ordered Al$_{0.25}$In$_{0.75}$P$_{0.25}$As$_{0.25}$Sb$_{0.5}$ [No. 38] / LDA (remark: doubtful: it includes the strain energy of another functional's geometry) / mixing energy relative to Al$_{4}$PAsSb$_{2}$ and In$_{4}$PAsSb$_{2}$ in the Amm2 structure: 13.85 meV atom⁻¹
Al2In2PAsSb2 [Amm2] / WC / mixing energy relative to Al$_{4}$PAsSb$_{2}$ and In$_{4}$PAsSb$_{2}$ in the Amm2 structure: 7.247 meV atom⁻¹